Calculated properties

Crystal & Space group & Theory & DOS within ~0.2 eV of EF [states/eV per atom] \\
\hline
tetragonal SrZn₂CdGa & I4mm & HSE & 0.348 \\